Simulation summary

gaseous Cu(hfac)(thf), hfac: hexafluoroacetylacetonato, thf: tetrahydrofuran by PBE0-D3(BJ) -> permanent electric dipole moment 7.97 D, highest occupied molecular orbital eigenvalue, ε<sub>HOMO</sub> -5.91 eV, calculated HOMO–LUMO gap 3.99 eV, zero-point vibrational correction 488.1 kJ/mol, S°(298 K) 618 J/(mol K), harmonic IR peak position of the most intense band 1183 1/cm